DFT results

According to harmonic transition-state theory on optB88-vdW//rev-vdW-DF2, the reaction Ir(EtCp)(CO)2* → Ir(cyclo[C(CHCH3)CHCHCHCH])(CO)2* + H* on Ir(111) (remark: the same calculation in rev-vdW-DF2 missed its lab check on barriers; an adsorbate's ring lies on the surface, and has nearly left its metal) has a log10 of the forward rate constant in s⁻¹ (200 °C) of 8.5, a log10 of the forward rate constant in s⁻¹ (300 °C) of 9.3, a log10 of the forward rate constant in s⁻¹ (400 °C) of 9.9 and a log10 of the backward rate constant in s⁻¹ (300 °C, per site at unit coverages) of 4.2.

At the harmonic transition-state theory on RPBE//rev-vdW-DF2 level, *CH3OH → *CH3O + *H on Mo(110) predosed with oxygen to 10.7 atoms nm⁻² (surface cell area 1.12 nm²) (remark: the layer has a lower arrangement that the search missed) shows a log10 of the forward rate constant in s⁻¹ (200 °C) of 6.0, a log10 of the forward rate constant in s⁻¹ (300 °C) of 7.2 and a log10 of the forward rate constant in s⁻¹ (400 °C) of 8.0.